First-principles data

| compound | case | theory | remark | result |
|---|---|---|---|---|
| an O vacancy near the interface of amorphous ZrO2 on amorphous SiO2 | 5.6 Å into the amorphous ZrO2 from interface 1, at a site bonded to 3 Zr | TASK | one site in one model; a lower structure may be missing; the same calculation in HSE06 missed its lab check | (+2/+1) charge transition level above the VBM of amorphous ZrO2 3.62 eV |
| near-interface oxygen vacancy in a-ZrO2/a-Al2O3 | layer: amorphous Al2O3, distance from interface 2: 3.1 Å, bonded atoms: 3 Al | DFT-HSE06 | one site in one model; a metastable level; this method missed its lab check | (+1/0) charge transition level above the VBM of amorphous ZrO2 3.67 eV; (+1/0) charge transition level below the CBM of amorphous ZrO2 1.39 eV; (+1/0) charge transition level above the VBM of amorphous Al2O3 3.38 eV; (+1/0) charge transition level below the CBM of amorphous Al2O3 2.06 eV |